Computed values

[optB88-vdW on rev-vdW-DF2 geometries] Ti(0001) (clean surface), ordered monolayer of the carboxylic acid C11H5F17O2 (R-COOH → RCOO* + ½ H2, R = 1H,1H,2H,2H-perfluorodecyl), packing density 2.69 molecules/nm², 1 per supercell (remark: not checked against measurements; r2SCAN+rVV10's magnetism here may be an artefact; a carboxylate has bent over, and binds through its carbon too; without spin, though the layer may be magnetic): ΔE_rxn per molecule (vs uncoated surface + gas, negative if favourable) = -6.25 eV
[rev-vdW-DF2] Ni(111) (clean surface), ordered monolayer of the carboxylic acid C12H25NO2 (R-COOH → RCOO* + ½ H2, R = 11-aminoundecyl), packing density 4.81 molecules/nm², 1 per supercell (remark: not checked against measurements): ΔE_rxn per molecule (vs uncoated surface + gas, negative if favourable) = -1.85 eV, reaction energy per unit area relative to the uncoated surface and gas-phase molecules (negative = favorable) = -8.9 eV/nm², substrate work function before coating = 5.36 eV
[rev-vdW-DF2] uncoated ZrN(100) substrate, ordered monolayer of the amine C6H7N (R-NH2 → RNH2*, R = phenyl), packing density 3.82 molecules/nm², 2 per supercell (remark: not checked against measurements): ΔE_rxn per molecule (vs uncoated surface + gas, negative if favourable) = -1.21 eV, reaction energy per unit area relative to the uncoated surface and gas-phase molecules (negative = favorable) = -4.6 eV/nm², substrate work function before coating = 2.73 eV
[r2SCAN+rVV10 on rev-vdW-DF2 geometries] Au(111) (clean surface), ordered monolayer of the alcohol C12H26O (R-OH → RO* + ½ H2, R = dodecyl), packing density 5.49 molecules/nm², 2 per supercell (remark: not checked against measurements; without the herringbone reconstruction): ΔE_rxn per molecule (vs uncoated surface + gas, negative if favourable) = -0.16 eV, substrate work function before coating = 5.28 eV